DFT results

PBE+D3 gives In2GaSb3 [P3m1] a K_0 of 43 GPa.
In the lab, ZnGa2O4 (Fd-3m) shows a bulk modulus of 233 GPa (spinel). GGA-PBEsol predicts that spinel zinc gallate has a K_0 of 187 GPa.